First-principles data

Calculations on BaHg (Pm-3m) (+2% biaxial strain in the (001) plane) with PBE+D4 (remark: doubtful) yield a strain energy per atom of 4.740 meV per atom.

Calculations on MgMnF4 (Cmmm) (ε = +3% along [010], all other strain components zero) with PET-OMat-S (machine-learned potential) yield a strain energy per atom of 5.260 meV per atom and an applied uniaxial stress (σ > 0 for tension) of 4.298 GPa.

With DFT (r2SCAN), we obtain for KBe2BO3F2 (R-3c) (+2.4% [0001] uniaxial strain) a strain energy per atom of 0.063 meV per atom and an applied uniaxial stress (σ > 0 for tension) of 0.614 GPa.

Calculations on YScAl2O6 (P-3m1) (+1.2% (10-10) biaxial strain) with CHGNet 0.3.0 (machine-learned potential) yield a strain energy per atom of 2.244 meV per atom and an average in-plane stress (σxx + σyy)/2 (tensile > 0) of 2.662 GPa.

Calculations on Y2Ni2BiSb (R3m) (+3% biaxial strain in the (0001) plane) with PET-OMat-S (machine-learned potential) yield a strain energy per atom of 18.71 meV per atom and an average in-plane stress (σxx + σyy)/2 (tensile > 0) of 4.338 GPa.

With PET-OMat-S (machine-learned potential), we obtain for TiCoNiSi6 (P3m1) (-1% uniaxial strain along [11-20]) a strain energy per atom of 0.564 meV per atom and an applied uniaxial stress (σ > 0 for tension) of -1.276 GPa.

With MEAM (force field), we obtain for MnFe3 (R-3m) (-1% (11-20) biaxial strain) a strain energy per atom of 2.538 meV per atom and an average in-plane stress (σxx + σyy)/2 (tensile > 0) of -3.498 GPa.

Calculations on zinc telluride (ZnTe) (P6_422) (under biaxial strain of +2.25% in the (0001) plane, other dimensions fixed) with DFT (r2SCAN) yield a strain energy per atom of 8.104 meV per atom and an average in-plane stress (σxx + σyy)/2 (tensile > 0) of 2.472 GPa.